At the r²SCAN level, NbZrSrKO₆ in F4̄3m shows a computed band-gap energy of 2.82 eV.
According to SevenNet-0 (machine-learned potential), lanthanum yttrium oxide in C2/m (-3% equibiaxial strain in (001)) has a ΔE vs. the undeformed cell of 20.95 meV per atom and an average in-plane stress (σ_xx + σ_yy)/2 (tensile > 0) of -7.475 GPa.
At the PBEsol level, Ga3PNSb in Cm shows a near-Fermi-level density of states (DOS, window half-width ≈ 0.2 eV) of 0.124 states/eV per atom.
At the HSE06 level, a two-dimensional (2D) nanosheet of Mn₂AsPS₆ (remark: doubtful) shows a vacuum work function of 5.92 eV.
At the PBE level, BiAgF₄ in R3̄m (remark: doubtful) shows a hole conductivity effective mass (directional harmonic mean) of 4.355 mₑ.
At the PBE+D3(BJ) level, Cs₂SiSe₄ in C2/m shows an E_form of -0.88 eV per atom.
According to PBEsol, AlFeBi₂O₆ in R3 has a lattice parameter a of 5.474 angstrom, a c of 13.56 angstrom, a crystal density of 8.451 g/cm^3 and an avg. NN distance r_NN of 1.996 angstrom.
According to PBE+D3(BJ), BiTaSe4 in Cm has a minimum distance from Se to its nearest neighbors of 2.508 angstrom and a maximum first-shell bond length around selenium of 2.912 angstrom.
Experimentally, BaTiO3 (P4mm) has an electron mass of 6.5 m_e. According to PBEsol, rhombohedral BaTiO3 in R3m has a CBM effective mass of 1.02 mₑ.
At the PET-MAD-S 1.6 (machine-learned potential) level, Pb₂SSe in R3̄m shows a volume per atom of 28.1 Å³/atom.
According to PW91, NbHfIn₂Si₂ in P3̄m1 has a near-Fermi-level density of states (DOS, window half-width ≈ 0.2 eV) of 0.397 states/eV per atom.
At the PBE level, TaLa₃O₇ in Cmmm (-1% equibiaxial strain in (001)) shows a volume per atom of 15.4 Å³/atom.
At the r2SCAN+rVV10 level, ZrPI in P3m1 shows a computed band-gap energy of 1.80 eV.
At the PBE level, BiAgCs₂F₆ in Fm3̄m shows a computed direct band gap of 3.445 eV.
At the PBE+D3 level, Al₄Sb₃P in P4̄3m (+3% [111] uniaxial strain, lateral dimensions fixed) shows a hole conductivity effective mass (directional harmonic mean) of 0.185 mₑ, a ΔE vs. the undeformed cell of 7.826 meV per atom and a stress along the uniaxial loading direction (positive for tension) of 3.288 GPa.
At the PBEsol level, Sc₂PCl in Fmmm (external pressure of 3 GPa) shows a near-Fermi-level density of states (DOS, window half-width ≈ 0.2 eV) of 0.609 states/eV per atom.
At the LDA (VWN) level, manganese telluride in P6₃/mmc shows a magnetization M of 0.00 μB per atom.
At the LDA level, Co4MgPb in P-6m2 (at 10 GPa) shows a magnetization M of 0.60 μB per atom.
According to PBE+D3(BJ), Sb₄Al₂P₃As₃ in P3m1 (external pressure of 3 GPa) has a volumetric strain of -8.633 %.
According to r2SCAN+D3(BJ), AsNbS₄ in Cm has a mean distance d_avg of the 6 nearest atoms from the As site of 2.616 angstrom.
According to GW (G0W0@PBE), lutetium tantalate in P4̄m2 (remark: doubtful) has a computed direct band gap of 2.734 eV.
At the TASK level, ferroelectric LiTaO3 in R3c (remark: doubtful) shows a CBM effective mass of 1.02 mₑ.
Experiment gives unstrained RbNiCl3 (P63/mmc) an ordered moment of 1.6 μB (for Ni, extrapolated to 0 K). According to B3LYP, hexagonal perovskite rubidium nickel chloride (-1.5% equibiaxial strain in (0001)) has a maximum local spin moment of 1.633 μ_B.
According to PBEsol, Ti₃HfSi₄ in Pm has a volume per atom of 15.1 Å³/atom.